Computed values

formula  symmetry  functional  result
CPtTa$_2$  R$\bar{3}$m  r²SCAN  average Bader volume of Ta 12.3 Å3; average Bader volume of Pt 21.2 Å3; average Bader volume of C 10.8 Å3
Zr6AuGa  Pm-3  r²SCAN  average Bader volume of Zr 18.5 Å3; average Bader volume of Au 29.3 Å3; average Bader volume of Ga 25.3 Å3
Ba$_2$IrNZn  P4/mmm  r2SCAN+rVV10  average Bader volume of Ba 26.7 Å3; average Bader volume of Ir 28.5 Å3; average Bader volume of Zn 30.6 Å3; average Bader volume of N 12.2 Å3
Cs$_4$Se$_{14}$Zr$_3$  C2/c  r2SCAN+rVV10  average Bader volume of Cs 38.2 Å3; average Bader volume of Zr 13.4 Å3; average Bader volume of Se 33.9 Å3